Calculated properties

Crystal  Symmetry  Method  Computed lowest direct band-gap energy E_dir [eV]
ordered Cd0.25Hg0.75S0.75Te0.25  Pmn2_1  hybrid DFT (HSE06)  0.664